Computed values

Q: What does PET-MAD-S 1.6 (machine-learned potential) give for CaZn2N2 (space group P-3m1)?
A: The cell volume per atom is 12.3 Å³/atom.

Q: What does DFT (PBEsol) give for hexagonal Cr₃O₂Se (space group P-6m2, #187) (P = 5 GPa) (remark: doubtful)?
A: The ρ_calc is 5.902 g cm⁻³, the ⟨dNN⟩ is 1.987 Å and the Cr-site bond distance averaged over the first neighbor shell is 2.023 Å.

Q: What does rev-vdW-DF2 give for orthorhombic Sn₂NF (space group Pmn2₁, #31) (uniaxial strain ε = -3% along [100])?
A: The cell volume per atom is 18.5 Å³/atom.

Task: estimate the DFT (PBE) result for cubic Zn₄SiIBr₃ (space group P-43m, #215) (remark: doubtful: it includes the strain energy of another functional's geometry).
Answer: enthalpy of formation -0.06 eV atom⁻¹